Computed values

According to a mean-field microkinetic model on rev-vdW-DF2 (worse than guessing on published processes), thermal ALD of Ru on Ru(0001) from RuCl4, then chd (doses: 10 Pa for 2 s then 100 Pa for 10 s, with 5 s purges, chd: 1,3-cyclohexadiene) (remark: this model missed its lab check; no growth of Ru; that may be false, as this functional puts deposition too far uphill) has a net Ru GPC at 100 °C of 0.00 atoms/nm² and a net Ru GPC at 200 °C of 0.13 atoms/nm².